DFT results

Task: estimate the DFT (r2SCAN) result for Y on Al's site next to interstitial O in α-Al2O3 (space group R-3c) (charge 0) (remark: such values missed their lab check, which had only other elements).
Answer: Al 2p E_B(defective) − E_B(pristine) in the initial-state picture for an atom 2.3 Å from the defect centre -0.56 eV, Al 2p E_B(defective) − E_B(pristine) in the initial-state picture for an atom 2.4 Å from the defect centre 0.22 eV, Al 2p E_B(defective) − E_B(pristine) in the initial-state picture for an atom 2.8 Å from the defect centre 0.17 eV and Al 2p E_B(defective) − E_B(pristine) in the initial-state picture for an atom 3.7 Å from the defect centre 0.13 eV